Computed values

Sc2Zr7N10 (Cmcm, orthorhombic)
functional: r²SCAN
shear modulus G: 143 GPa
Young's modulus: 359 GPa

Nb2MoAu2 (I4/mmm)
functional: optB86b-vdW
total magnetic moment per atom: 0.00 μB per atom

Ti8W17Al7 (Fm-3m, cubic), (210) surface plane
functional: r²SCAN
surface energy σ: 2.66 J m⁻²

Ti5CuAu2 (P4/mmm)
functional: r²SCAN
ρ_calc: 8.83 g/cm³
energy relative to competing phases: 161 meV/atom
crystal binding energy relative to isolated atoms: 4.47 eV atom⁻¹
total density of states (TDOS) at EF: 0.75 per eV per atom

V7Ge4 (P63/mmc, hexagonal)
functional: r²SCAN
ρ_calc: 6.89 g/cm³
energy relative to competing phases: 106 meV/atom
crystal binding energy relative to isolated atoms: 4.70 eV atom⁻¹
total density of states (TDOS) at EF: 0.55 per eV per atom

Ni4IrPd3 (P4/mmm, tetragonal), (110) surface plane
functional: r²SCAN
surface energy σ: 2.09 J m⁻²

Li8Zn4GaGe2VS16 (I-4)
functional: r²SCAN+rVV10
ρ_calc: 2.87 g/cm³
energy relative to competing phases: 25 meV/atom
crystal binding energy relative to isolated atoms: 3.73 eV atom⁻¹

W2Mo2C3 (P63/mmc, hexagonal)
functional: r²SCAN
volume per atom: 11.3 Å³ per atom

Nb2Mo2MnBeAlSi (Fmmm)
functional: r²SCAN
mean energy for a set of vacant lattice sites: 2.67 eV

PdAsP (P213, cubic)
functional: r²SCAN
shear modulus G: 81 GPa
Young's modulus: 202 GPa

KPtO3 (Pn-3, cubic), neutral O vacancy (V_O)
functional: r²SCAN
total magnetic moment change ΔM upon vacancy formation: -0.84 Bohr magnetons

Ca11PbO12 (P-3m1)
functional: HSE06
volume per atom: 14.2 Å³ per atom